First-principles data

r²SCAN+rVV10 run on RhPdZnIn (F4̄3m, cubic), (110) surface plane finished: WF = 4.76 eV
r2SCAN meta-GGA run on NiV₁₁O₁₈ (P1, triclinic), (001) surface plane finished: surface formation energy = 1.49 J/m²